Simulation summary

r2SCAN run on Zn at the Σ5 symmetric tilt grain boundary on the (310) plane with [001] tilt axis in fcc Al, solute swapped for an Al atom 1.8 Å from the plane of the boundary, one per 1.01 nm² of boundary area (remark: this method missed its lab check) finished: segregation energy ΔE_seg from a bulk Al substitutional site (negative if bound) = -0.08 eV